formula  symmetry  system  method  remark  result
α-Al2O3  R-3c  Re on Al's site, charge +1, 3 unpaired electrons, no free-carrier scattering, 1e20 defects/cm³, averaged over directions  r2SCAN + T-matrix and Boltzmann transport  this method missed its lab check on dopants that give free carriers; the defect's scattering is probably a little low; leaves out scattering by the defect's spin or reorientation; may not be converged in the phonon mesh  phonon thermal conductivity at 200 K 38.9 W m-1 K-1; phonon thermal conductivity at 400 K 19.8 W m-1 K-1; phonon thermal conductivity at 600 K 13.9 W m-1 K-1
reaction of the HF2⁻ anion with GaF2(H2O)–OGa(OH)2(H2O) (model compound for Ga2O3) that cleaves the Ga–O linkage in water  -  3 additional explicit water molecules, 1 M etchant, pathway in which the metal first binds the incoming group  LC-ωPBE-D3(BJ)/SMD//B3LYP-D4  this method missed its lab check; includes the metal's uptake of water; the metal may hold too few waters; forms with a further bridge, which can be much lower, were left out  Gibbs free energy of the reactant complex relative to the separated reactants at 25 °C -1.0 kJ/mol; G_rel of the Ga–F bond-forming, H-transfer transition state TS1 (25 °C, zero at separated reactants) 7.8 kJ/mol; Gibbs free energy of the first intermediate (bond intact, new non-water ligand on the metal) relative to the separated reactants at 25 °C -20.3 kJ/mol; Gibbs free energy of TS2 (Ga–F bond formation) relative to the separated reactants at 25 °C -3.7 kJ/mol; second-intermediate free energy referenced to the free reactants (bond not yet broken, entering group other than water bonded to the metal, 25 °C) -37.4 kJ/mol; free energy of the third transition state (Ga-O bond breaking) with respect to the isolated reactants at 25 °C -9.5 kJ/mol
the reaction CFO* → CF* + O* on Ru(0001)  -  -  rev-vdW-DF2  not checked against measurements  reaction energy relative to isolated adsorbed species, without coadsorbate interactions -0.97 eV
bare Ru(0001) vs. a-SiO2 (4.1 OH/nm²)  -  initial uptake of tricarbonyl(1,3-cyclohexadiene)ruthenium after the inhibitor (dimethylamino)trimethylsilane (100 Pa; a layer with a one-molecule gap in each cell wherever it stays), gas-phase precursor at a pressure of 10 Pa  transition-state theory on r2SCAN+rVV10 (no better than guessing on published processes)  this method missed its lab check on sticking probabilities; first steps on ideal surfaces, not a film's selectivity; one patch of a glass that a learned potential made; the limits are for a further step that takes 1 s or no time; the slab has a lower form; this approach missed its lab check on selectivity; uptake on Ru(0001) may be too high; uptake on SiO2 is rough  lower bound on log10 of the ratio of uptake rates, Ru(0001) to SiO2, at 150 °C 17.5; lower bound on log10 of the ratio of uptake rates, Ru(0001) to SiO2, at 250 °C 15.0; upper limit of log10 of the uptake rate on Ru(0001) over that on SiO2 at 150 °C 20.1; upper limit of log10 of the uptake rate on Ru(0001) over that on SiO2 at 250 °C 19.6
gaseous Zn(OSiMe3)2⁻  -  doublet, anion of: bis(trimethylsiloxo)zinc  ωB97X-D3(BJ)  -  Hirshfeld partial charge on zinc 0.19 e; least positive Hirshfeld charge on one trimethylsiloxo ligand -0.61 e; most positive Hirshfeld charge on one trimethylsiloxo ligand -0.58 e; Hirshfeld Nα − Nβ for the Zn atom 0.80; lowest Hirshfeld spin population on one trimethylsiloxo ligand 0.08; highest Hirshfeld spin population on one trimethylsiloxo ligand 0.12
CuAl  C2/m  (110) surface, outer planes as cut: Cu/Al/Al/Al at depths of 0.0/0.5/0.9/1.4 Å, axes: 12.1 × 4.1 × 6.9 Å  RPBE//rev-vdW-DF2  not checked against measurements  surface energy (at mid-range chemical potentials) 1.41 J m-2
Si(100)-(2×1) with two Cl per dimer, one on each dimer atom  -  reaction Cl* + MoO2Cl2 → MoO2Cl3* (bound by one of its O in the place of that Cl), surface cell area 1.18 nm²  rev-vdW-DF2//r2SCAN+rVV10  not checked against measurements  energy change of reaction from isolated reactants to adsorbed products -0.28 eV
Ge(C3H3O4)(OH)3(aq) + H2O = Ge(C3H2O4)(OH)3(H2O)⁻ + H⁺  -  ligand, in any protonation state: malonate  LC-ωPBE-D3(BJ)/SMD//B3LYP-D4 with no outer waters and a literature proton hydration energy  the same calculation in ωB97M-V/SMD missed its lab check; the method's mean absolute error on like measurements is 4.1 log units  pK_a at 25 °C 5.8
the gas-phase dissociative ionization e⁻ + GaHF → GaH + F⁺ + 2 e⁻  -  -  B2GP-PLYP-D3(BJ)//ωB97X-D3(BJ)  not checked against measurements  reaction threshold energy from thermochemistry at 0 K 21.43 eV
the gas-phase abstraction InCl3 + H → InCl2 + HCl  -  -  CCSD(T)//ωB97X-D3(BJ)  -  ΔH_rxn at 298 K -67.9 kJ/mol
P42/nmc tetragonal Hf0.5Zr0.5O2 containing 12.5% tellurium on the metal sites  -  zero external stress, random alloy modelled by one Hf14Zr14Te4O64 SQS  r2SCAN meta-GGA  not checked against measurements; the tetragonal cell is distorted, and is tetragonal only on average; the cell is held, and may deform if free  direction-averaged optical permittivity 5.01
amorphous phase of In-Ga-Zn-O with 1:1:2 cation stoichiometry  -  In atom (with a share of the trapped electrons; neighbours O at 2.10, 2.14, 2.20 and 2.43 Å; nearest metal Zn at 2.76 Å; 3.35 Å from the defect) at an O vacancy holding one H (charge -1; as H on metal; the missing O was bonded to 1 In, 1 Ga and 2 Zn; nearest metals Zn at 1.9 Å, Zn at 1.9 Å, In at 2.5 Å, Ga at 2.9 Å and In at 3.4 Å)  r2SCAN meta-GGA  not checked against measurements; a learned potential made the glass; it may ionize in a larger cell; metals trap two of the electrons, and in HSE06 such forms are almost never as stable as charge +1; includes a lasting rearrangement of the glass; without the cell's charged background, about 0.2 eV higher per unit of positive charge; with the core hole its sign may differ  initial-state In 1s binding energy relative to the average for indium in the defect-free film 0.10 eV; initial-state In 1s core-level shift (CLS) from the same atom's binding energy in the pristine structure -0.11 eV
Nb5Se4  I4/m  r2SCAN structure  r2SCAN + spin-orbit coupling  -  ballistic conductance per unit area across the (001) plane 0.437 ×10¹⁵ S/m²; ballistic conductance per unit area across the (100) plane 0.305 ×10¹⁵ S/m²; ballistic conductance per unit area across the (110) plane 0.297 ×10¹⁵ S/m²; ballistic conductance per unit area across the (101) plane 0.429 ×10¹⁵ S/m²; ballistic conductance per unit area across the (111) plane 0.417 ×10¹⁵ S/m²
wurtzite GaN  P63mc  Mg on Ga's site next to O on N's site, charge 0  r2SCAN meta-GGA  such values missed their lab check  ΔEB(N 1s) relative to the perfect crystal (initial state, mean of 2 atoms 2.5 Å from the defect centre) -0.74 eV; initial-state chemical shift of the nitrogen 1s binding energy for one atom 2.6 Å from the centre of the defect, referenced to the perfect lattice -0.77 eV; ΔEB(N 1s) relative to the perfect crystal (initial state, mean of 2 atoms 3.3 Å from the defect centre) 0.15 eV; ΔEB(N 1s) relative to the perfect crystal (initial state, mean of 2 atoms 3.7 Å from the defect centre) 0.18 eV; ΔEB(N 1s) relative to the perfect crystal (initial state, mean of 2 atoms 4.0 Å from the defect centre) 0.16 eV
ordered In0.75Al0.25As  No. 215  Ni interstitial, ordered phase of the alloy  r2SCAN+rVV10 with HSE06 band edges  a lower state may be missing; spin-orbit coupling matters here, and is left out; less sure for a partly filled d or f shell  charge-state transition level (+/0) referenced to the VBM 0.54 eV; charge-state transition level (+/0) under the CBM 0.50 eV
Si(001) surface covered with Si4O5N2  -  Si dangling bond (backed by three Si, a centre of the Pb family) near the interface, 0.9 Å into the Si from interface 1, total charge -1, reaction: Si-H + H in a bond of the channel → bare Si + H2  HISS  one path at one site in one model; the bonds that change differ from those named; the same calculation in HSE06 missed its lab check  forward barrier height 0.85 eV; activation energy of the reverse reaction 0.36 eV; EFS − EIS 0.49 eV